Computed values

Crystal, Space group, System, Method, Remark, Result
9R perovskite BaSiO3, -, "Co_{Si} center, 6c position, (x, y, z) = (0, 0, 0.38), growth chemical potentials minimizing the defect's E_form", r²SCAN with HSE06 band edges, "Its formation energy is below zero at every Fermi level, so either the crystal takes up this defect in bulk, or a competing phase that would limit it isn't listed", formation energy with Fermi level at valence band top (charge +1) -0.01 eV
LaMg2AuSn, I4mm, 197Au Mössbauer spectrum, DFT-r2SCAN, -, quadrupole splitting (Au) -1.15 mm/s; field gradient Vzz (Au) -10.8 ×10²¹ V/m²; field gradient's asymmetry (Au) 0.00
Ti2CoPt2CuAl2, "P-4m2, tetragonal", -, DFT-r2SCAN, -, quadrupole coupling size (Co) 1.33 MHz; highest NQR line (Co) 0.281 MHz
Ba2BiAlO6, "Fm-3m, cubic", holes, HSE06+SOC, -, Seebeck coefficient at 300 K (doping 1e+18 per cm³) 726 μV/K; Seebeck coefficient at 300 K (doping 1e+19 per cm³) 528 μV/K; Seebeck coefficient at 300 K (doping 1e+20 per cm³) 331 μV/K; Seebeck coefficient at 300 K (doping 1e+21 per cm³) 146 μV/K
Zr2Co4Ga3, Cmce, -, r²SCAN+SOC, -, magnetic anisotropy constant 0.12 MJ/m³; magnetic anisotropy energy 0.023 meV per magnetic atom
rhombohedral LaOF, "R-3m, rhombohedral", "substitutional vanadium impurity at the La site, in the growth limit that most favours this defect", r²SCAN with HSE06 band edges, -, formation energy with Fermi level at valence band top (charge +2) -4.55 eV; formation energy with Fermi level at valence band top (charge +1) -1.66 eV; formation energy with Fermi level at valence band top (charge 0) 1.74 eV; formation energy with Fermi level at valence band top (charge -1) 6.12 eV; formation energy with Fermi level at valence band top (charge -2) 10.95 eV; formation energy with Fermi level at valence band top (charge -3) 16.33 eV
V4Rh4Pd5, "I4/m, tetragonal", -, r²SCAN+SOC, -, "orbital moments (spins along c, Rh) 0.025 μB; orbital moments (spins along a, Rh) 0.024 μB"
Y3Ir2Si, "Pnma, orthorhombic", -, DFT-r2SCAN, -, field gradient's asymmetry (Si) 0.17
pectolite (NaCa2Si3O8(OH)), -, O_{i} center, r²SCAN with HSE06 band edges, -, emission width at 300 K (electron capture at charge -1) 1.14 eV
RhAuAl2, P4/mmm, -, DFT-r2SCAN, -, field gradient Vzz (Au) 2.97 ×10²¹ V/m²; field gradient's asymmetry (Au) 0.00; quadrupole coupling size (Au) 39.2 MHz; highest NQR line (Au) 19.6 MHz
rhombohedral LaAlO3, -, (Sr_{La} + Vac_{Al}) complex, DFT-HSE06, a level of Sr_La–v_Al may be missing; shallow levels aren't counted, lowest stable charge -4 e
YAuS2, "C2/c, monoclinic", 197Au Mössbauer spectroscopy, r²SCAN+rVV10, -, quadrupole splitting (Au) -5.12 mm/s; field gradient Vzz (Au) -48.2 ×10²¹ V/m²; field gradient's asymmetry (Au) 0.11
Rb3Au3Sb2, "R-3m, rhombohedral", -, r²SCAN+rVV10, -, field gradient Vzz (Au) -43.3 ×10²¹ V/m²; field gradient's asymmetry (Au) 0.20; quadrupole coupling size (Au) 572 MHz; highest NQR line (Au) 288 MHz
orthorhombic perovskite SrSnO3, "Pnma, orthorhombic", "Sn_{i} center, in the growth limit that most favours this defect", r²SCAN with HSE06 band edges, further charges may be stable, formation energy with Fermi level at valence band top (charge +3) -1.35 eV; formation energy with Fermi level at valence band top (charge +2) 0.69 eV
Li4MgPt2In, "P-4m2, tetragonal", -, DFT-r2SCAN, -, field gradient Vzz (Pt) 5.66 ×10²¹ V/m²; field gradient's asymmetry (Pt) 0.88
Rh2O3(II)-type Al2O3, -, Ga_{Al} center, r²SCAN with HSE06 band edges, -, transition level above valence band (0/-2) 7.27 eV; transition level below conduction band (0/-2) 0.22 eV
Mg3Au2In3, P-62m, 197Au Mössbauer spectrum, DFT-r2SCAN, -, quadrupole splitting (Au) 1.19 mm/s; field gradient Vzz (Au) 11.2 ×10²¹ V/m²; field gradient's asymmetry (Au) 0.00
Sr6P3N, "R-3, rhombohedral", -, r²SCAN+SOC, "The undoped crystal's own electrons and holes change the coefficient by 10 μV/K or more up to 10¹⁸ per cm³ at 900 K, and the second set's often at heavier doping and lower temperature too. Those values hang on the gap, and on giving electrons and holes the same relaxation time. r2SCAN usually makes a gap too narrow; The holes are so heavy that they may hop rather than move in bands, which the calculation assumes", undoped Seebeck coefficient (600 K) -934 μV/K
YSc2In3Se6, "C2/m, monoclinic", "Vac_{Se} center, on the 4i (0.28, 0, 0.8) site", DD-RSH-CAM, -, transition level above valence band (+2/+1) 0.10 eV; transition level below conduction band (+2/+1) 0.66 eV
Li8Nb2O9, "P-1, triclinic", "Cl_{O} center, Wyckoff position 2i (0.42, 0.36, 0.06), at the chemical potential limit that most favours the defect", r²SCAN with HSE06 band edges, further charges may be stable, formation energy with Fermi level in mid gap 0.29 eV
Ba2AgIrO6, "Fm-3m, cubic", -, DFT-r2SCAN, -, Curie temperature 145 K; mean field temperature 288 K; Curie Weiss temperature 18 K
AcNiIrO6, "P312, trigonal", -, r²SCAN+U, -, volume 13.6 Å³/atom
Pd3Ag4Au, "Immm, orthorhombic", 197Au Mössbauer spectroscopy, DFT-r2SCAN, -, quadrupole splitting (Au) 0.97 mm/s; field gradient Vzz (Au) 8.80 ×10²¹ V/m²; field gradient's asymmetry (Au) 0.49
Hf3AuC2, "P6_3/mmc, hexagonal", 197Au Mössbauer spectroscopy, DFT-r2SCAN, -, quadrupole splitting (Au) -4.73 mm/s; field gradient Vzz (Au) -44.6 ×10²¹ V/m²; field gradient's asymmetry (Au) 0.00